{"formula": "amorphous SiO2 with 4.1 OH per nm²", "case": "gain peak (mostly the antisymmetric Si-O stretch of O bonded to two Si) in the infrared difference spectrum (after less before, reacting groups only, field normal to the surface, 20 cm-1 line width) of the step O-H* + SiMe3(OMe) → O-SiMe2(OMe)* + CH4, 1.5 nm² cell", "xc": "r2SCAN+rVV10", "remark": "such values missed their lab check in r2SCAN+rVV10; one small patch, and a learned potential made the glass; the product may have lower forms", "harmonic wavenumber [cm-1]": 1122}
{"formula": "loss of one O atom from adsorbed CH3NC(CH3)O to the Cu(111) surface, leaving CH3CNCH3* and O*", "xc": "harmonic transition-state theory on r2SCAN+rVV10//rev-vdW-DF2", "remark": "the same calculation in rev-vdW-DF2 missed its lab check on barriers", "log10 of the forward rate constant in s⁻¹ (200 °C)": -6.0, "log10 of the forward rate constant in s⁻¹ (300 °C)": -2.7, "log10 of the forward rate constant in s⁻¹ (400 °C)": -0.5, "log10 of the backward rate constant in s⁻¹ (300 °C, per site at unit coverages)": 6.5}
{"formula": "rock-salt lead selenide", "sg": "#225", "case": "Cl in an interstitial position", "xc": "DD-RSH-CAM", "remark": "a lower state may be missing; the guest may have taken a host atom's site; spin-orbit coupling matters here, and is left out; this method missed its lab check", "transition level above valence band (+1/-1) [eV]": 0.20, "transition level below conduction band (+1/-1) [eV]": 0.34}
{"formula": "the reaction Ru(acac)2(CO)2* → Ru(acac)2(CO)* + CO* on Ru(0001) precovered with 4.4 C2H5 per nm²", "case": "1.59 nm² cell, acac: acetylacetonate", "xc": "rev-vdW-DF2", "remark": "this method missed its lab check on clean surfaces' barriers; the layer rearranges into a higher form than its reference, and a lower one may exist; the search may have missed a lower arrangement of the layer", "activation barrier from the adsorbed reactant [eV]": 0.39, "energy of the transition state less that on the clean surface, both relative to the gas [eV]": 1.75}
{"formula": "pristine (-111) facet of m-HfO2", "case": "F atom (in F4Ta; bonded to Ta, and to Hf of the surface; F-Ta 2.13 Å, F-surface Hf 2.08 Å) of reacted TaF5 (split into F4Ta (on Hf and O) and F (on Hf)), surface concentration Γ = 0.76 nm⁻²", "xc": "HSE06 ΔSCF on r2SCAN+rVV10 geometries", "remark": "its lab check passed, but had no case like this; other products may be lower", "core-level F 1s binding energy (from the vacuum level of the adsorbate-free surface, calibrated to one measured line) [eV]": 690.31}
{"formula": "Pt/Ir(100) (single adatom)", "xc": "RPBE", "remark": "the same calculation in r2SCAN+rVV10 missed its lab check on metal adatoms", "adsorption energy from the free atom (negative if bound) [eV]": -5.091}
{"formula": "bare Ag(111) surface", "case": "ordered monolayer of the thiol C11H24OS (R-SH → RS* + ½ H2, R = 11-hydroxyundecyl), coverage 5.56 molecules nm⁻², 2 per surface cell", "xc": "BEEF-vdW on rev-vdW-DF2 geometries", "remark": "not checked against measurements", "work function of the uncoated surface [eV]": 4.65}
{"formula": "noncentrosymmetric orthorhombic Pca2₁ polymorph of Hf0.5Zr0.5O2", "case": "(101) thin film under -2% biaxial strain, one quasirandom Hf16Zr16O64 supercell", "xc": "r2SCAN+rVV10", "mean Bader charge of Hf [e]": 2.73}